Computed values

* reconstructed bare β-Si₃N₄(0001), one impact of a neutral 25 eV N atom, normal incidence, impact parameters 1.78 Å to N (0.8 Å deep) and 0.46 Å to Si (1.9 Å deep), slab at 0 K, depth measured from the topmost host atom, positive inward: r2SCAN molecular dynamics (remark: one trajectory, not a mean) kinetic energy of the slab (at 22.6 fs) 9.05 eV, kinetic energy of the slab (at 29 fs) 8.88 eV, kinetic energy of the slab (at 42.4 fs) 5.79 eV, kinetic energy of the slab (at 93.9 fs) 8.87 eV, kinetic energy of the slab (at 162.5 fs) 7.37 eV, kinetic energy of the slab (at 219.4 fs) 5.90 eV
* GaN(0001) carrying 3 Cl per 4 outermost Ga, one impact of a neutral 50 eV Ar atom, at normal incidence, aiming point 0.1 Å from the highest-lying atom (Cl), impact line 0.13 Å from Cl 2.1 Å higher than the top and 0.40 Å from Ga at the top, slab temperature 0 K, depths taken below the host's highest atom, negative above it: r2SCAN molecular dynamics (remark: one trajectory, not a mean) kinetic energy of the slab (at 42.9 fs) 35.93 eV, kinetic energy of the slab (at 62.2 fs) 27.41 eV, kinetic energy of the slab (at 82.4 fs) 23.46 eV, kinetic energy of the slab (at 103.3 fs) 16.19 eV, kinetic energy of the slab (at 124.3 fs) 15.59 eV, kinetic energy of the slab (at 165.5 fs) 15.32 eV
* adsorbate-free Si₀.₅Ge₀.₅(100) with p(2×2) dimer buckling, one impact of a neutral 50 eV Ar atom, polar angle 0°, aim offset 0.1 Å from the middle of the largest open gap between the top atoms, incoming line 0.51 Å from Ge (2.9 Å below top) and 1.52 Å from Ge (4.3 Å below top), 0 K substrate, depths below the host's highest atom, negative above it: r2SCAN molecular dynamics (remark: one trajectory, not a mean) kinetic energy of the slab (at 28.8 fs) 9.42 eV, kinetic energy of the slab (at 53.6 fs) 25.91 eV, kinetic energy of the slab (at 85.5 fs) 21.24 eV, kinetic energy of the slab (at 115.4 fs) 14.80 eV, kinetic energy of the slab (at 144.4 fs) 9.35 eV, kinetic energy of the slab (at 184.8 fs) 7.83 eV
* bare W(100), one impact of a neutral 25 eV He atom, incident along the normal, on a line that passes 0.90 Å from W at the top and 1.31 Å from W 1.5 Å below the top, slab at 0 K, depths below the host's highest atom, negative above it: r2SCAN molecular dynamics (remark: one trajectory, not a mean) kinetic energy of the slab (at 0.4 fs) 0.00 eV, kinetic energy of the slab (at 2.2 fs) 0.00 eV, kinetic energy of the slab (at 4.1 fs) 0.00 eV, kinetic energy of the slab (at 6 fs) 0.00 eV, kinetic energy of the slab (at 8.1 fs) 0.03 eV, kinetic energy of the slab (at 10.5 fs) 0.45 eV
* adsorbate-free Cu(111), one impact of a neutral 25 eV Xe atom, normal incidence, impact parameters 0.71 and 1.90 Å to two top-layer Cu atoms, slab at 0 K, depth measured from the topmost host atom, positive inward: r2SCAN molecular dynamics (remark: one trajectory, not a mean) kinetic energy of the slab (at 1.3 fs) 0.00 eV, kinetic energy of the slab (at 11.6 fs) 0.00 eV, kinetic energy of the slab (at 22.3 fs) 0.00 eV, kinetic energy of the slab (at 33 fs) 0.01 eV, kinetic energy of the slab (at 44.2 fs) 0.34 eV, kinetic energy of the slab (at 51.9 fs) 4.09 eV
* single WSe₂ sheet, one impact of a neutral 15 eV Ar atom, incidence angle 0°, b = 0.51 Å from the topmost Se and b = 1.48 Å from W 1.7 Å below the top, T_slab = 0 K, depth below the uppermost host atom, negative above: r2SCAN molecular dynamics (remark: one trajectory, not a mean) kinetic energy of the slab (at 1.3 fs) 0.00 eV, kinetic energy of the slab (at 8.9 fs) 0.00 eV, kinetic energy of the slab (at 16.6 fs) 0.01 eV, kinetic energy of the slab (at 24.9 fs) 0.27 eV, kinetic energy of the slab (at 31.3 fs) 1.98 eV, kinetic energy of the slab (at 40.8 fs) 6.23 eV
* free sheet of graphene, one impact of a neutral 25 eV Ar atom, incident along the normal, aimed at a point 0.1 Å from the highest C atom, on a line that passes 0.10 Å from C at the top and 1.36 Å from C at the top, slab at 0 K, depths below the host's highest atom, negative above it: r2SCAN molecular dynamics (remark: one trajectory, not a mean) kinetic energy of the slab (at 1.2 fs) 0.00 eV, kinetic energy of the slab (at 7.1 fs) 0.00 eV, kinetic energy of the slab (at 13.1 fs) 0.07 eV, kinetic energy of the slab (at 19.8 fs) 1.47 eV, kinetic energy of the slab (at 23.1 fs) 3.59 eV, kinetic energy of the slab (at 33.3 fs) 9.91 eV
* hydrogen-terminated silicon (110) surface with one H on each topmost atom, one impact of a neutral 25 eV Ar atom, incident along the surface normal, on a trajectory passing 1.30 Å from the H atom 1.2 Å above the top and 1.31 Å from the Si atom at the top, substrate at 0 K, depth measured down from the topmost host atom, negative above it: r2SCAN molecular dynamics (remark: one trajectory, not a mean) kinetic energy of the slab (at 42.4 fs) 4.77 eV, kinetic energy of the slab (at 50.9 fs) 4.90 eV, kinetic energy of the slab (at 61.2 fs) 6.21 eV, kinetic energy of the slab (at 102.8 fs) 6.06 eV, kinetic energy of the slab (at 207.5 fs) 6.21 eV, kinetic energy of the slab (at 304.3 fs) 7.92 eV
* bare a-Al₂O₃ surface, one impact of a neutral 25 eV Ar atom, normal incidence, impact parameters 0.79 Å to O (0.6 Å deep) and 0.88 Å to Al (1.2 Å deep), slab at 0 K, depth measured from the topmost host atom, positive inward: r2SCAN molecular dynamics (remark: one trajectory, not a mean; a learned potential made the glass) kinetic energy of the slab (at 1.2 fs) 0.00 eV, kinetic energy of the slab (at 7.1 fs) 0.00 eV, kinetic energy of the slab (at 13.1 fs) 0.06 eV, kinetic energy of the slab (at 19.5 fs) 1.98 eV, kinetic energy of the slab (at 27.5 fs) 7.02 eV, kinetic energy of the slab (at 31 fs) 10.09 eV
* bare Ru(0001), one impact of a neutral 35 eV Ar atom, incident along the normal, on a line that passes 0.77 Å from Ru at the top and 1.30 Å from Ru 2.0 Å below the top, slab at 0 K, depths below the host's highest atom, negative above it: r2SCAN molecular dynamics (remark: one trajectory, not a mean) kinetic energy of the slab (at 1 fs) 0.00 eV, kinetic energy of the slab (at 6 fs) 0.00 eV, kinetic energy of the slab (at 11 fs) 0.00 eV, kinetic energy of the slab (at 16 fs) 0.00 eV, kinetic energy of the slab (at 21.4 fs) 0.33 eV, kinetic energy of the slab (at 25.3 fs) 4.17 eV
* bare TiN(100) slab, one impact of a neutral 5 eV O atom, impinging along the normal, 0.1 Å from the highest Ti atom, its line 0.10 Å from an Ti 0.2 Å down and 0.10 Å from an N 2.2 Å down, 0 K slab, depth counted downward from the host's highest atom, negative above it: r2SCAN molecular dynamics (remark: the total energy wasn't well conserved; one trajectory, not a mean) kinetic energy of the slab (at 43.3 fs) 0.89 eV, kinetic energy of the slab (at 84.2 fs) 1.60 eV
* a-SiO₂ surface with 4.1 Si-CH₃ moieties per nm², one impact of a neutral 25 eV H atom, incident normal to the surface, aimed at a point 0.1 Å from the highest Si atom, on a line 1.28 Å from H 1.7 Å above the top and 1.40 Å from C 0.8 Å above the top, slab at 0 K, depths below the host's highest atom, with negative values above it: r2SCAN molecular dynamics (remark: the pseudopotentials make the closest collision's repulsion too low; one trajectory, not a mean; a learned potential made the glass) kinetic energy of the slab (at 5.8 fs) 0.10 eV, kinetic energy of the slab (at 6.4 fs) 0.82 eV, kinetic energy of the slab (at 7.5 fs) 2.60 eV, kinetic energy of the slab (at 8.5 fs) 2.65 eV, kinetic energy of the slab (at 10.5 fs) 2.22 eV, kinetic energy of the slab (at 11.5 fs) 1.94 eV
* bare m-HfO₂(1̄11) surface, one impact of a neutral 25 eV Kr atom, normally incident, aim offset 0.1 Å from the highest Hf atom, line passing O (at the top) at 1.69 Å and Hf (0.9 Å below the top) at 0.10 Å, slab 0 K, depth origin at the host's highest atom, increasing downward, negative above: r2SCAN molecular dynamics (remark: the total energy wasn't well conserved; one trajectory, not a mean) kinetic energy of the slab (at 58.7 fs) 15.36 eV, kinetic energy of the slab (at 76.7 fs) 12.60 eV, kinetic energy of the slab (at 94.4 fs) 8.59 eV, kinetic energy of the slab (at 112.7 fs) 6.82 eV, kinetic energy of the slab (at 155.2 fs) 5.56 eV, kinetic energy of the slab (at 615.7 fs) 5.22 eV